Calculated properties

Task: estimate the r2SCAN+D3(BJ) result for fluorite-type silica (#225) (remark: doubtful: it includes the strain energy of another functional's geometry).
Answer: energy relative to the P6222 structure 1259 meV/atom